We ran PBEsol on HSE06 geometries on interstitial Nb in diamond cubic Si (Fd-3m) (charge +2, spin 3/2, about Td symmetry, nucleus: Si with 4 Si at 2.35 to 2.36 Å, 4.54 Å from the atom with the most spin, mean of 12 alike) (remark: sensitive to the k-mesh; the isotropic part lacks core polarization) and found that its Si-29 contact hyperfine constant is -2.85 MHz and its axial spin-dipolar term b of the ²⁹Si A-tensor (A∥ = a_iso + 2b) is 0.22 MHz.